DFT results

SevenNet-0 (machine-learned potential) gives BaLaO$_8$RuSr$_2$Zn [Amm2, No. 38] (remark: doubtful: the cell and its end members may not have kept one structure) a mixing energy relative to Sr$_3$LaRuZnO$_8$ and Ba$_3$LaRuZnO$_8$ in the Amm2 structure of 5.263 meV per atom.